Simulation summary

Task: estimate the r²SCAN result for ScMn2Si2 [I4/mmm].
Answer: density 4.77 g/cm^3, formation energy with respect to competing phases -11 meV/atom, cohesive energy E_c 4.54 eV/atom and N(E_F) 0.39 per eV per atom

Q: What does r2SCAN+rVV10 give for monoclinic INbTe [C2/m, No. 12]?
A: The density is 6.60 g/cm^3, the formation energy with respect to competing phases is 10 meV/atom, the cohesive energy E_c is 4.19 eV/atom and the N(E_F) is 0.34 per eV per atom.

Task: estimate the r²SCAN result for orthorhombic intermetallic YCoAl₂ [Cmcm, No. 63].
Answer: density 4.75 g/cm^3, formation energy with respect to competing phases 14 meV/atom, cohesive energy E_c 4.50 eV/atom and N(E_F) 0.73 per eV per atom

Q: What does r2SCAN+U+rVV10 give for MnSbF8 [C2]?
A: The density is 4.30 g/cm^3 and the formation energy with respect to competing phases is 40 meV/atom.

Q: What does GGA-PBE give for ZrNBr [R-3m]?
A: The density is 4.85 g/cm^3, the formation energy with respect to competing phases is -162 meV/atom and the cohesive energy E_c is 5.94 eV/atom.

Task: estimate the r2SCAN+rVV10 result for monoclinic Ag₂AuIS [P2₁, No. 4] (NSP calculation).
Answer: density 7.59 g/cm^3 and cohesive energy E_c 3.06 eV/atom

Task: estimate the r2SCAN+rVV10 result for hexagonal intermetallic Na₂PtGa [P6₃/mmc, No. 194].
Answer: density 6.35 g/cm^3, formation energy with respect to competing phases 33 meV/atom, cohesive energy E_c 3.22 eV/atom and N(E_F) 0.34 per eV per atom

Task: estimate the r²SCAN result for orthorhombic CsZn₂AlTe₄ (cesium zinc aluminum telluride) [C222, No. 21].
Answer: density 5.04 g/cm^3, formation energy with respect to competing phases 56 meV/atom and cohesive energy E_c 2.77 eV/atom

Task: estimate the r2SCAN+U result for rhombohedral MnFe₂TcO₆ (manganese iron technetium oxide) [R3, No. 146].
Answer: density 5.62 g/cm^3 and formation energy with respect to competing phases 22 meV/atom

Task: estimate the r²SCAN result for triclinic Na₄CuNiS₄ (sodium copper nickel sulfide) [P1̄, No. 2].
Answer: density 2.86 g/cm^3, formation energy with respect to competing phases 38 meV/atom and cohesive energy E_c 3.37 eV/atom

Q: What does r2SCAN+rVV10 give for monoclinic MoTcCl₇ (molybdenum technetium chloride) [C2/m, No. 12]?
A: The density is 3.44 g/cm^3, the formation energy with respect to competing phases is 1 meV/atom and the cohesive energy E_c is 3.56 eV/atom.

Q: What does r2SCAN+U give for Ba2Co2O5 [C2/c]?
A: The density is 5.51 g/cm^3.